Computed values

Task: estimate the PET-OMat-S (machine-learned potential) result for ZrWO4 [Pc].
Answer: volume 11.8 A^3/atom